DFT results

crystal & space group & system & method & remark & result \\
\hline
Co1 Ni1 Pt1 Si3 & Pmm2, #25 & - & HSE06 & - & calculated band gap 0.00 eV \\
Co3 Fe1 & P6$_3$/mmc, #194 & - & PET-OMat-S (machine-learned potential) & - & min. optical phonon freq. at Γ (imag. as negative) 115.1 cm^-1 \\
Ga4 Se3 Te1 & Cm, #8 & under uniaxial strain of +2.4% in the [010] direction & HSE06+D3(BJ) & - & calculated lowest direct band-gap energy E$_{dir}$ 1.352 eV \\
2H-YCuO2 & P63/mmc & -1.5% biaxial strain in the (0001) plane & PBEsol & doubtful & hole effective mass (harmonic mean over directions) 1.643 m_0 \\
O4 Sn1 Zn2 & C2/m, #12 & - & r2SCAN & - & cell volume per atom 12.5 Å³ per atom \\
SrTa2O6 & P4/mmm & +2% biaxial strain in the (001) plane, other dimensions held & PBEsol & doubtful & CBM effective mass 0.41 m_0 \\
Nb2SnO6 & C2/c & - & HSE06 & - & calculated lowest direct band-gap energy E$_{dir}$ 2.638 eV \\
Pb1 Y2 Zn2 & P4/mbm, #127 & - & LDA & doubtful: it includes the strain energy of another functional's geometry & heat of formation -0.46 eV per atom \\
As2 Si1 Sn1 & I-42d, #122 & - & vdW-DF-cx & - & heat of formation 0.07 eV per atom \\
epsilon-CoSi & - & - & GFN1-xTB (tight binding) & - & cell volume per atom 11.5 Å³ per atom \\
Ag1 Ge2 Nb1 & P4/nmm, #129 & - & AM05 & - & cell volume per atom 16.5 Å³ per atom \\
In6 Mo1 O12 & R-3, #148 & - & PBEsol+DMFT & - & largest screened d-shell local moment in the paramagnetic phase 0.047 μB; max. instantaneous d moment 1.545 μB \\
La3In3Se2S4 & P1 & - & PBE0 & - & calculated lowest direct band-gap energy E$_{dir}$ 2.280 eV \\
Hg1 S1 Sn1 & P3m1, #156 & - & RPA@r2SCAN & - & heat of formation -0.24 eV per atom \\
IrBiS & P213 & -3.6% uniaxial strain along [001] & HSE06 & - & calculated lowest direct band-gap energy E$_{dir}$ 1.710 eV; strain energy 21.77 meV/atom; longitudinal stress in uniaxial tension (+) or compression (−) -10.11 GPa \\
Ge6 Mo1 Zr2 & C222, #21 & - & PBEsol & - & cell volume per atom 16.6 Å³ per atom \\
Mo1 Se2 Te2 Zr1 & P2/m, #10 & - & HSE06 & - & calculated band gap 0.00 eV \\
Lu4 O14 Sn3 Zr1 & R-3m, #166 & fixed Lu$_4$Sn$_3$GeO$_{14}$ cell & HSE06 & - & calculated lowest direct band-gap energy E$_{dir}$ 5.022 eV \\
Cd1 Mg4 S6 Sn1 & P2/m, #10 & - & BLYP & - & heat of formation -1.12 eV per atom \\
C$_4$H$_6$Cl$_{10}$Ge$_4$ & P-1, #2 & - & rVV10 & - & CBM effective mass 1.56 m_0 \\
MnSiAl2 & I4/mmm & - & HSE06 & - & net spin moment 0.88 Bohr magnetons per atom \\
In2 Se1 Te1 & P-3m1, #164 & - & rev-vdW-DF2 & - & heat of formation -0.40 eV per atom \\
Co3 Ru1 Si8 & Cmmm, #65 & pressure: 4 GPa & PBEsol & - & electronic density of states near the Fermi level (within about 0.4 eV) 0.398 states/eV per atom \\
Al2 Co2 Ni1 & R3m, #160 & - & PET-OMat-S (machine-learned potential) & - & C$_{44}$ 64.36 GPa; isotropic Poisson ratio (VRH) 0.321; polycrystalline longitudinal elastic wave velocity v$_l$ 6.110 km s⁻¹; polycrystalline transverse sound velocity 3.136 km s⁻¹; θ$_D$^el 459.8 K \\